Simulation summary

Ag segregated at the Σ5 (310)[001] symmetric tilt grain boundary in fcc Ir, solute concentration at the boundary of 1 atom/0.94 nm²; r2SCAN (remark: this method missed its lab check); E_seg,min (from a bulk Ir substitutional site, negative if bound): -1.04 eV